Simulation summary

- P, substitutional As in a sheet, in-plane biaxial strain ε = +0.8%, substitution fraction 1/32: MACE-MPA-0 (machine-learned potential) substitution energy E_sub 0.1 eV
- (001) PdAu₂ surface in I4/mmm, tetragonal, film 6.0 angstroms in thickness: SevenNet-0 (machine-learned potential) specific surface energy 0.9 J/m²
- Cd2SeS in Pmn21, (100) surface, 8.6 Å film: DFT-PBE ionization energy 5.9 eV
- HfSnS3Se in Cm: rev-vdW-DF2 ΔE_f -1.0 eV atom⁻¹
- SiP₂ in Pbam, orthorhombic, atomically thin sheet, 1L: r²SCAN+D3(BJ) ionization energy 5.6 eV
- IrCo2NiAl4 in Pmm2: DFT-PBEsol DOS within ~0.4 eV of E_F 0.478 states/eV per atom, spin polarisation near the Fermi level 6.33 %, largest atomic spin magnetic moment 0.346 μ_B
- InGaSb₂ in Cm, monoclinic: DFT-PBE DOS within ~0.4 eV of E_F 0.412 states/eV per atom
- quartz (SiO₂) in P3₁21, trigonal, N atom occupying an O lattice site, substitution level 1/18: PBE+D3(BJ) net μ_spin per cell 1 μ_B, largest atomic spin magnetic moment 0.910 μ_B
- In₄GaAlN₆ in P3m1, trigonal, neutral vacant N site (site 6 of 6), 36 atoms per supercell: DFT-PBE (remark: doubtful) net μ_spin per cell 0.000 μ_B, largest atomic spin magnetic moment 0.000 μ_B
- (100) TiMoAl₄ surface in P2/m, monoclinic, film 18.3 angstroms in thickness: DFT-PBE avg. NN distance r_NN 2.669 Å, distance between the top and bottom atomic planes of the slab 16.58 Å, minimum distance between any two atoms 2.614 Å
- GaAl₃As₂SbP in Pm, monoclinic, neutral As interstitial, relative to the pure elements, supercell of 32 atoms: DFT-r2SCAN (remark: doubtful: it includes the strain energy of another functional's geometry) defect formation energy 2.9 eV
- SnPt₃S₄Se₄ in P2/m, monoclinic, Cl atom occupying a S lattice site (site 2 of 2), 12.5% Cl doping: rVV10 computed energy of the lowest unoccupied state relative to the highest occupied state 0.000 eV